DFT results

formula; symmetry; system; theory; result
MgPd5P4; P4/mbm; -; r²SCAN+rVV10; "density ρ 7.26 g/cc; energy above the lowest-energy combination of other phases 87 meV atom⁻¹; E_coh 4.32 eV per atom; Fermi-level density of states 0.22 per eV per atom"
NiBBi; Pc; -; r²SCAN+rVV10; "density ρ 9.22 g/cc; energy above the lowest-energy combination of other phases 80 meV atom⁻¹; E_coh 4.68 eV per atom; Fermi-level density of states 0.32 per eV per atom"
cubic Ho₃Hf₅Os₈; #221; -; r2SCAN; "density ρ 17.03 g/cc; energy above the lowest-energy combination of other phases 88 meV atom⁻¹; Fermi-level density of states 0.31 per eV per atom"
monoclinic Hf₃P₂S₃; #12; spin-paired calculation; r²SCAN+rVV10; "density ρ 6.96 g/cc; E_coh 5.99 eV per atom; Fermi-level density of states 0.282 per eV per atom"
orthorhombic ZnInTe; #44; -; r²SCAN+rVV10; "density ρ 6.10 g/cc; energy above the lowest-energy combination of other phases 118 meV atom⁻¹; E_coh 2.52 eV per atom; Fermi-level density of states 0.17 per eV per atom"
CoInIrS4; P21/m; -; r²SCAN+rVV10; "density ρ 5.82 g/cc; energy above the lowest-energy combination of other phases 44 meV atom⁻¹; E_coh 4.50 eV per atom"
tetragonal Zr₄AlGe; #97; spin-paired calculation; r2SCAN; "density ρ 6.28 g/cc; E_coh 5.64 eV per atom; Fermi-level density of states 0.747 per eV per atom"
Sc2Ir5Si2B; P4/mbm; -; r2SCAN; "density ρ 12.95 g/cc; E_coh 6.59 eV per atom; Fermi-level density of states 0.207 per eV per atom"